Q: What does DFT (PBEsol) give for TaFe4Zn (F-43m)?
A: The net magnetization is 0.93 μB/atom.